First-principles data

amorphous In-Ga-O with In:Ga = 3:1, O atom (bonded to 3 In; 3.89 Å from the defect) at an O vacancy (charge 0; the missing O was bonded to 3 In and 1 Ga; nearest metals In at 1.8 Å, In at 2.0 Å, Ga at 2.1 Å, In at 2.7 Å and Ga at 3.7 Å) by r2SCAN (remark: such values missed their lab check; a learned potential made the glass; it may ionize in a larger cell) => quadrupole coupling C_Q of ¹⁷O 4.86 MHz, field-gradient asymmetry η 0.40
a-In–Ga–Zn–O with cation ratio In:Ga:Zn = 10:1:1, O atom (bonded to 3 In and 1 Zn; 2.89 Å from the defect) at interstitial H (charge -1; as H on metal; nearest metals In at 1.8 Å, In at 2.8 Å, Zn at 2.9 Å, Ga at 3.2 Å and In at 3.2 Å) by r2SCAN (remark: not checked against measurements; a learned potential made the glass; usually not the lowest form at this charge; includes a lasting rearrangement of the glass; without the cell's charged background, about 0.2 eV higher per unit of positive charge; with the core hole its sign may differ) => initial-state O 1s binding-energy shift (relative to its element's mean in the defect-free film) 0.79 eV, initial-state O 1s binding-energy shift (relative to the same atom without the defect) 0.01 eV
a-In–Ga–Zn–O with cation ratio In:Ga:Zn = 2:1:1, O atom (bonded to 1 In, 1 Ga and 1 Zn; 3.35 Å from the defect) at interstitial H (charge +1; as a hydroxyl; nearest metals Ga at 2.4 Å, Ga at 2.6 Å, Ga at 2.8 Å, In at 3.1 Å and Zn at 3.1 Å) by r2SCAN (remark: not checked against measurements; a learned potential made the glass; without the cell's charged background, about 0.2 eV higher per unit of positive charge; with the core hole its sign may differ) => initial-state O 1s binding-energy shift (relative to its element's mean in the defect-free film) -0.15 eV, initial-state O 1s binding-energy shift (relative to the same atom without the defect) 0.17 eV
extra scandium atom in sp² amorphous BN, charge +1, Fermi level at the gap centre, ⟨lowest-energy site⟩ averaged over the simulation cells by r2SCAN (remark: not checked against measurements; the glass is a bond-switching model; the guest binds to a flaw of the glass in some cells; an electronic state is unsure; the glass settled further in some cells) => solution energy (against bulk Sc) -3.18 eV, solution energy (against a free Sc atom) -7.19 eV
bare tetragonal SrTiO3(001), TiO2-ended, ordered monolayer of the carboxylic acid C5H10O2 (R-COOH → RCOO* + H*, R = butyl, H* on a surface anion), surface density 3.3 molecules per nm², 1 in each cell by r²SCAN+rVV10 on rev-vdW-DF2 geometries (remark: not checked against measurements) => reaction energy per molecule (from the uncoated surface and the gas, negative if favourable) -2.78 eV
interstitial H in non-crystalline In-Ge oxide of metal ratio In:Ge = 5:1, 155-atom model no. 1 by r²SCAN + transition-state theory (remark: a learned potential made the glass; the activation energy is too high, to judge by measurements on In-Ga-Zn oxides) => log10 of the defect's diffusivity in cm²/s (charge +1, at 100 °C) -13.1, log10 of the defect's diffusivity in cm²/s (charge +1, at 200 °C) -10.9, log10 of the defect's diffusivity in cm²/s (charge +1, at 300 °C) -9.4, log10 of the defect's diffusivity in cm²/s (charge +1, at 400 °C) -8.4
gas-phase reaction Pb(NMe2)4 → Pb(NMe2)3 + NMe2 by a collision-limit estimate on CCSD(T)//PBE0-D3(BJ) (remark: not checked against measurements; the program warned about an electronic state) => log10 of an upper bound on the high-pressure rate constant in s⁻¹ (200 °C) 9.1, log10 of an upper bound on the high-pressure rate constant in s⁻¹ (300 °C) 11.2, log10 of an upper bound on the high-pressure rate constant in s⁻¹ (400 °C) 12.7
single S adatom on bare CoSi2(111), ending in a Si-Co-Si trilayer by RPBE (remark: not checked against measurements) => adsorption energy from the free atom (negative if bound) -3.893 eV
a-Ga2O3, O atom (neighbours Ga at 1.79 Å (which has 4 O), Ga at 1.88 Å (5 O), Ga at 1.92 Å (6 O)), pristine, quenched model 5, 1 eV broadening, energies calibrated against the measured ZnO peak by LAK with a full core hole on r²SCAN geometries (remark: not checked against measurements; a learned potential made the glass) => peak cross-section of the O K-edge absorption (1st of 3 peaks) 1.32 Mb, peak cross-section of the O K-edge absorption (2nd of 3 peaks) 0.85 Mb, peak cross-section of the O K-edge absorption (3rd of 3 peaks) 0.76 Mb
amorphous In-Ga-O with In:Ga = 1:2, Ga atom (neighbours O at 1.75, 1.79 and 1.82 Å; nearest metal Ga at 2.84 Å; 2.15 Å from the defect) at an O vacancy (charge +2; the missing O was bonded to 2 Ga; nearest metals Ga at 2.2 Å, Ga at 2.7 Å, Ga at 2.9 Å, In at 3.4 Å and In at 3.5 Å) by LAK ΔSCF on r²SCAN geometries (remark: not checked against measurements; a learned potential made the glass; without the cell's charged background, about 0.2 eV higher per unit of positive charge) => core-level Ga 2p binding-energy shift (relative to its element's mean in the defect-free film) 1.03 eV
PDMAT adsorption on bare Ti(0001), coverage 0.84 per nm², reacted: split into TaC8H25N4 (on Ti), C2H4N (on Ti) and H (on Ti), 1 Ta-N and 2 C-H bonds opened and 1 Ta-H bond formed by rev-vdW-DF2 (remark: the same calculation in r2SCAN+rVV10 missed its lab check; the program warned about an electronic state; other products may be lower) => reactive adsorption energy from the gas (negative if exothermic) -6.06 eV
clean Ru(0001), band of the antisymmetric N-C stretch of CH3 bonded to N (mixed with the rock of CH3 bonded to N; the higher in wavenumber of 2 such; 4 modes per cell) at the reacting site after the step Hf(NMe2)4 → Hf(NMe2)3* + NMe2*, computational cell 1.0 nm² in area by r²SCAN+rVV10 (remark: not checked against measurements; the product may have lower forms) => infrared intensity (per cell, field normal to the surface) 4.0 km/mol
wurtzite InN, hafnium substituting for indium, charge state +1 by HSE06 => distance from Hf to N (the 4 nearest N) 2.06 Å, stretching force constant between Hf and N (the 4 nearest N) 11.7 eV/Å²
A-La2O3, nitrogen substituting for oxygen, charge +4, at a 4-fold site of O, C1 but nearly Cs symmetry, local vibrational mode: the highest of 3 by r2SCAN (remark: its lab check passed, but had no case like this) => isotope shift of the harmonic wavenumber (¹⁵N in place of ¹⁴N at the defect's N) -21.0 cm-1
indium phosphide InP (F-43m), primary In recoil, one 14.3 eV recoil event along [0.34 0.92 -1] in a 144-atom cell at 0 K, 4-fold coordinated by P, launched 49° from the vector to a bonded neighbour, initial line of flight passing 1.0 Å from the In atom 4.0 Å ahead by RPBE on r²SCAN geometries (remark: not checked against measurements) => potential energy over the perfect crystal's (at the trajectory's highest frame) 9.96 eV
scission of adsorbed CF3C(O)2CHC(CF3)O to hexafluoroacetylacetonate (hfac*) and O* on Rh(100), hfac: hexafluoroacetylacetonate by harmonic transition-state theory on rev-vdW-DF2 (remark: this method missed its lab check on barriers; the barrier may be too low, as DFT didn't follow the whole path) => log10 of the forward rate constant in s⁻¹ (200 °C) 9.0, log10 of the forward rate constant in s⁻¹ (300 °C) 9.8, log10 of the forward rate constant in s⁻¹ (400 °C) 10.3, log10 of the backward rate constant in s⁻¹ (300 °C, per site at unit coverages) 2.6